Simulation summary

Al3Lu in Pm-3m, migration of a lattice Lu atom into a neighboring V_Lu site, jump distance 4.16 Å, fractional displacement (1, 0, 0); RPBE (remark: not checked against measurements; another atom leaves its site on the way); migration energy E_m 3.73 eV
conversion of adsorbed CH3C(CH2)N and adsorbed oxygen into adsorbed CH3C(CH)N and adsorbed OH on W(110); rev-vdW-DF2; stretched C-H bond length in the TS geometry (bond breaking) 1.51 Å; H-O bond length in the transition state (forming bond) 1.20 Å; magnitude of the imaginary frequency at the transition state in the rigid-slab approximation 1290 cm⁻¹; net QTAIM charge on the adsorbate in the transition state -2.15 e; ZPVE correction to the forward barrier height -0.10 eV
gaseous AgCl(CO); PBE0-D3(BJ); dipole moment of the molecule, μ 5.66 D; HOMO eigenvalue -7.72 eV; calculated HOMO/LUMO gap, ΔE_H-L 5.13 eV; E_ZPVE 22.2 kJ mol⁻¹; standard-state entropy at 298 K 301 J/(mol K); harmonic ν̃ of the most intense IR band 2252 cm⁻¹
amorphous multicomponent oxide with In, Ga and Zn cations in a mole ratio of 2:1:1, Zn atom (bonded to 4 O; 3.07 Å from the defect) at interstitial H (charge -1; as a hydroxyl; nearest metals Zn at 2.5 Å, Ga at 2.8 Å, In at 2.8 Å, In at 3.0 Å and In at 3.0 Å); LAK on r2SCAN geometries (remark: such values missed their lab check; a learned potential made the glass; it may ionize in a larger cell; metals trap two of the electrons, and in HSE06 such forms are almost never as stable as charge +1); ⁶⁷Zn C_Q 25.9 MHz
amorphous Al2O3 with 7.2 OH/nm², HfCl4 adsorbed, slab cell with a surface area of 1.11 nm²; transition-state theory on optB88-vdW//r2SCAN+rVV10 (remark: not checked against measurements; includes a surface proton's move; one patch of a glass that a learned potential made; the slab has a lower form); Arrhenius E_a for molecular desorption at 250 °C 2.22 eV; log10 of the molecular desorption rate constant in s⁻¹ at 150 °C -8.2; log10 of the molecular desorption rate constant in s⁻¹ at 250 °C -3.1; log10 of the molecular desorption rate constant in s⁻¹ at 350 °C 0.3; log10 of the molecular desorption rate constant in s⁻¹ at 450 °C 2.8
isolated neutral B–N atom pair, lowest electronic state found, relative to the separated-atom limit; scalar-relativistic MP2 (remark: not checked against measurements; less sure, as one determinant describes the pair poorly); V(r = 0.15 Å) 1517.0 eV; V(r = 1.1 Å) -2.615 eV
the gas-phase dissociation MgH(NEtMe) → MgH + NEtMe; B2GP-PLYP-D3(BJ)//ωB97X-D3(BJ) (remark: not checked against measurements); bond dissociation energy at 0 K 2.98 eV
interstitial O2 molecule in amorphous In-Ga-Zn oxide (In:Ga:Zn = 3:1:2), charge -1, as a superoxide ion, with O bonded to Ga at 2.12 Å, In at 2.59 Å, and O bonded to Ga at 2.21 Å; DFT-r2SCAN (remark: a learned potential made the glass); bond distance R_O–O 1.319 Å; highest local vibrational mode frequency of the defect (harmonic, frozen host) 1192 cm⁻¹; average Bader effective charge of the O in question -0.40 e
amorphous SiO2 with 4.1 OH/nm², band of the O-H stretch of weakly hydrogen-bonded OH bonded to Si (one mode per cell), A_cell = 1.5 nm²; r2SCAN+rVV10 (remark: one small patch, and a learned potential made the glass); mean bond distance of the stretching bonds 0.966 Å; axial component of the bond's Cartesian interatomic force constant 48.0 eV/Å²; H···O hydrogen bond distance 2.37 Å
amorphous phase of InGaZnO4 (3 K/ps quench), O atom (bonded to 1 In and 2 Ga; to 1 In, 2 Ga and 1 Zn without the defect; 2.42 Å from the defect) at an O vacancy (charge 0; the missing O was bonded to 1 In and 2 Ga; nearest metals Ga at 1.7 Å, In at 1.9 Å, Ga at 2.4 Å, In at 3.3 Å and Ga at 3.4 Å); HSE06 on r2SCAN geometries (remark: such values missed their lab check; a learned potential made the glass); nuclear quadrupole coupling constant C_Q of ¹⁷O 4.11 MHz
GaAs in F-43m, Ga_As at the As core of the 90° Shockley partial dislocation, Burgers vector 1/6⟨112⟩, line along ⟨110⟩, glide plane (111), core structure: glide set, with the double-period reconstruction, one defect per 16.0 Å of line; HSE06 on r2SCAN geometries (remark: the same calculation in r2SCAN missed its lab check in Si; includes the potential of a charged line, which depends on the cell); defect–dislocation interaction energy, attraction counted as positive, Fermi energy 0.25 eV above the valence band edge 1.68 eV; defect–dislocation interaction energy, attraction counted as positive, Fermi energy 1.11 eV above the valence band edge 1.97 eV
electron attachment to an isolated CF3CF2CH3 molecule with dissociation into neutral C2F5 and the CH3⁻ anion, parent molecule: 1,1,1,2,2-pentafluoropropane; CCSD(T)//ωB97X-D3(BJ) (remark: not checked against measurements); minimum energy thermochemically required for the reaction at 0 K 4.21 eV
calcium- and hafnium-codoped wurtzite AlN, with 16.7% and 16.7% of cation sites occupied, respectively, (0001) film, +1% biaxial strain, one Al32Ca8Hf8N48 SQS, single-domain; DFT-PBEsol (remark: not checked against measurements); stress-form piezoelectric constant (e33) 2.11 C m⁻²; stress-form piezoelectric constant (e31) -0.66 C m⁻²; stress-form piezoelectric constant (e15) -0.26 C m⁻²; clamped-film piezoelectric coefficient e31,f -1.92 C m⁻²
the gas-phase dissociative ionization e⁻ + BMe2I → BMe2⁺ + I + 2 e⁻; CCSD(T)//ωB97X-D3(BJ) (remark: not checked against measurements); minimum energy thermochemically required for the reaction at 0 K 9.72 eV
bixbyite In2O3 in Ia-3, interstitial Fe; r2SCAN with HSE06 band edges (remark: a lower state may be missing; an unsure finite-size correction); ZPL (h⁺ capture at q = +2) 1.52 eV; Franck–Condon shift for hole capture at charge +2 0.88 eV; mean phonon energy ħω for hole capture at q = +2 46 meV; lower bound on the electron–phonon coupling strength (Huang–Rhys S) for hole capture at defect charge +2 19.0; classical activation energy for non-radiative capture of a hole by the defect with charge +2 0.11 eV; emission linewidth at 300 K for hole capture by the +2 charge state 0.56 eV
AbA BcB-stacked Janus bilayer MoSSe (S-Mo-Se/Se-Mo-S), stacking written from the bottom layer up, anion sites capitalized, field D/ε0 applied normal to the layers, positive toward the top, no relaxation in the field; rev-vdW-DF2 (remark: not checked against measurements); calculated energy band gap for an external field strength of -2 V/nm 1.272 eV; calculated energy band gap for an external field strength of -1 V/nm 1.289 eV; calculated energy band gap for an external field strength of -0.4 V/nm 1.291 eV; calculated energy band gap for an external field strength of 0 V/nm 1.288 eV; calculated energy band gap for an external field strength of 0.4 V/nm 1.282 eV; calculated energy band gap for an external field strength of 1 V/nm 1.269 eV
O_N in the TaN(001)/m-HfO2(001)/TaN(001) stack, electrode surface layer at interface 1, local coordination 5×Ta, areal concentration 7.5×10¹³ cm⁻²; LAK (remark: one site in one model; not checked against measurements); ΔE_f at the gate-electrode Fermi level, O2 and N2 molecules as references -1.46 eV
β-Si3N4(0001) with 6.0 F and 6.0 NH per nm², etch step (*N)2(*NH)SiF + CH3F(g) → (*N)2SiF2 + *NH(CH3) (CH3F breaking the Si-N back bond (to *NH)), 1.50 nm² cell; rev-vdW-DF2//r2SCAN+rVV10 (remark: r2SCAN+rVV10 missed its lab check on barriers; a lower path may exist); activation energy E_a with respect to the adsorbed reactant state 3.53 eV; transition-state energy relative to the separated reactants 3.19 eV; reverse barrier height (from an intermediate state) 2.05 eV; overall reaction barrier, taken as the greatest climb from any state to one after it 3.53 eV
diamond cubic Si in Fd-3m, interstitial Cr; r2SCAN with HSE06 band edges (remark: a lower state may be missing; a further charge may be stable); maximum stable charge state 1 e; minimum stable charge state 0.00 e
TiN(111), with a full layer of O in the places of the next N, and H on one O in three, F atom (bonded to Ti of the surface) of reacted ClF3 (split into Cl (on Ti), 2 × F (on Ti) and HF (with H from the slab, with no bond to the surface)), coverage 1.08 per nm²; r2SCAN ΔSCF on r2SCAN+rVV10 geometries (remark: its lab check passed, but had no case like this; an idealized termination; other products may be lower); F 1s binding energy (referenced to the Fermi level, calibrated to one measured line) 683.84 eV
layer of atomic H on the Ru/Si-terminated CsCl-type RuSi(110) surface, 9.6 H atoms per nm²; RPBE on rescaled rev-vdW-DF2 geometries (remark: the same calculation in rev-vdW-DF2 missed its lab check on pure metals); mean adsorption energy per H atom (H taken from gaseous ½ H2, negative if exothermic) -0.04 eV
an extra N atom in amorphous TaN, mean over cells, most stable site half filled in equilibrium with ideal N2 gas; RPBE on rescaled r2SCAN geometries (remark: not checked against measurements; the glass itself settled at a site, which makes this unsure; a most stable site has a host atom moved to another place, and a lower one may have been missed; a learned potential made the glass); decadic logarithm of the 25 °C gas pressure in bars -32.3; decadic logarithm of the 100 °C gas pressure in bars -23.9; decadic logarithm of the 400 °C gas pressure in bars -9.2
HfZrO4 in Pc, copper incorporated on the hafnium sublattice (Cu_Hf), spin state with total moment 2 μB for defect charge -1 and 1 μB for defect charge -2; HISS (remark: the host also self-traps holes; such values missed their lab check); vertical emission energy for recombination of a valence band hole with the defect in charge state -2 0.60 eV; vertical optical transition energy for hole ionization at q = -1 2.76 eV
V_O near the interfaces of SiO2 on the two polar faces of 4H-SiC, interface 2 between 4H-SiC (C face, (000-1)) and amorphous SiO2, 2.5 Å into the SiO2, 2 Si nearest neighbours; DFT-HSE06 (remark: one site in one model; a metastable level; this method missed its lab check); E(+2/+1) − E_V in terms of the 4H-SiC valence band edge 0.94 eV; energy of the 4H-SiC CBM above the +2/+1 transition level 2.20 eV; ε(+2/+1) − E_VBM, a-SiO2 3.19 eV; depth of the (+2/+1) defect level below the conduction band edge of amorphous SiO2 4.28 eV